First-principles data

- single molybdenum atom substituted into the ruthenium lattice 0.3 Å beneath the (10-11) face: rev-vdW-DF2 height h of Mo above the top atoms of the bare surface -0.25 angstrom, off-center displacement of Mo 0.05 angstrom, nearest-neighbor Mo–Ru distance 2.63 angstrom, AIM atomic charge q_Mo 0.64 e, largest atomic displacement in the host lattice 0.02 angstrom